Computed values

- NiSb₃(PO₄)₆ (0001) surface [R3, #146], Sb termination above 3 O and, on the other side, Ni termination above 3 O: r2SCAN+U mean surface energy 1.14 J/m², filled surface states above valence top 0.63 eV, mean tensile surface stress averaged over directions -0.1 N/m